Computed values

AM05 run on Hf1 Pt4 Sb4 Zr2 in I-42m, neutral antimony-site vacancy (4-fold site), 33-atom cell, from the pure elements (remark: doubtful: it includes the strain energy of another functional's geometry) finished: formation energy = 4.3 eV
WC run on Ta5W3 in P4/mmm, neutral W-on-Ta antisite (site 2 of 3), 32-atom cell, Ta-rich (remark: doubtful: it includes the strain energy of another functional's geometry) finished: formation energy = 0.1 eV
r²SCAN run on HfPt4In in P21/m, neutral In-on-Hf antisite, 24-atom cell, from the pure elements finished: formation energy = 2.6 eV
r²SCAN run on ordered SnS₁.₂₅Te₀.₇₅ in Pm, neutral tin-site vacancy (site 2 of 4), 24-atom cell, from the pure elements (remark: doubtful: it includes the strain energy of another functional's geometry) finished: formation energy = 2.1 eV
GGA-PBEsol run on Cu2 Hf1 S1 Se2 in P-1, neutral copper-on-hafnium antisite, 24-atom cell, from the pure elements finished: formation energy = 4.5 eV
GGA-PBEsol run on ordered Mg₀.₅Hg₀.₅Se in P2₁/m, neutral magnesium-site vacancy, 32-atom cell, from the pure elements finished: formation energy = 4.0 eV
HSE run on Ag12 Ga3 Sn1 in P4/mmm, neutral silver-site vacancy (site 2 of 5), 32-atom cell, from the pure elements (remark: doubtful: it includes the strain energy of another functional's geometry) finished: formation energy = 0.6 eV
SCAN+rVV10 run on Ge6 S1 Se1 Te4 in P1, neutral tellurium-site vacancy (site 1 of 4), 24-atom cell, from the pure elements (remark: doubtful: it includes the strain energy of another functional's geometry) finished: formation energy = 2.3 eV